First-principles data

crystal	space group	case	method	remark	result
Cl6GaRu	R-3, rhombohedral	-	r2SCAN-L	doubtful: it includes the strain energy of another functional's geometry	formation energy from the elements -0.88 eV/atom
Co5Ru4Ni	P3m1	-	MACE-MPA-0 (machine-learned potential)	-	K0 219 GPa
AsF5Fr2O	I4mm, tetragonal	-	hybrid DFT (HSE06)	doubtful	hole effective mass (harmonic mean over directions) 2.845 m0
ordered PdIrSi0.75Ge0.25	I4mm, tetragonal	-	PET-OMat-S (machine-learned potential)	-	V/N 15.4 A^3/atom
CoO3Zr	R-3, rhombohedral	-	rigid-ion Morse (force field)	-	stiffness matrix element C44 40.77 GPa; Poisson's ratio from the Hill-averaged bulk and shear moduli 0.331; longitudinal sound speed in the polycrystalline material 6.273 km/s; vt (polycrystal) 3.155 km/s; ΘD (elastic) 460.1 K
O8Pb2Zr3	C2/m, monoclinic	-	SevenNet-l3i5 (machine-learned potential)	-	min. optical phonon freq. at Γ (imag. as negative) 63.17 cm⁻¹
Mo2NbO6	P4_2/mnm, tetragonal	biaxially strained by +1.5% in the (100) plane	DFT (r2SCAN)	-	lattice parameter c 8.667 angstrom; ρ_calc 6.096 g/cm³; average nearest-neighbor distance 1.982 angstrom; shortest O–neighbor distance in the first coordination shell 1.940 angstrom; longest center-to-vertex distance in the O coordination polyhedron 2.132 angstrom; lattice strain Δd/d0 of the (100) planes -1.871 %
ordered NaZnGe0.5Sn0.5	P-6m2, hexagonal	-	hybrid DFT (HSE06)	-	K0 37 GPa
C8O4Se2	Pnnm, orthorhombic	-	rVV10	-	hole effective mass (harmonic mean over directions) 0.946 m0
BrInSe	P2_1/m, monoclinic	-	PET-OMat-S+D3(BJ) (machine-learned potential)	-	Hill shear modulus 10.19 GPa; E_Hill 26.91 GPa; energy relative to the P63mc phase 5.02 meV per atom; Poisson's ratio from the Hill-averaged bulk and shear moduli 0.321
AsBa4S3	Pm-3m, cubic	biaxially strained by +2.4% in the (111) plane	PET-MAD-S 1.6 (machine-learned potential)	-	strain-induced change in total energy 8.734 meV per atom; average in-plane stress (tensile positive) 1.685 GPa
C14H4Te12	P-1	-	r2SCAN+D3(BJ)	-	ρ_calc 4.518 g/cm³; average nearest-neighbor distance 1.576 angstrom; lattice parameter along the a axis 6.881 angstrom; cell parameter along the b axis 6.909 angstrom; lattice parameter c 14.03 angstrom; average Te-site bond length (2 nearest neighbors) 2.107 angstrom
Al4Pd5Y	P4/mmm, tetragonal	-1.5% uniaxial deformation along [100]	MACE-MPA-0 (machine-learned potential)	-	V/N 15.7 A^3/atom
In2S2Te	R3m	-2.25% uniaxial strain along [0001], other dimensions held	r2SCAN+D3(BJ)	-	density of states within about 0.2 eV of the Fermi energy 0.225 states/eV per atom; strain-induced change in total energy 1.706 meV per atom; σ (uniaxial, tension positive) -1.025 GPa
AsBePRb4	Cm, monoclinic	-	DFT (r2SCAN)	-	total-energy difference E − E(ordered R3m) -0.520 meV per atom
Cd2Cu4MgMn	P4/mmm, tetragonal	-	SCAN	-	density of states within about 0.4 eV of the Fermi energy 0.312 states/eV per atom; maximum spin magnetic moment on a single atom 4.086 μB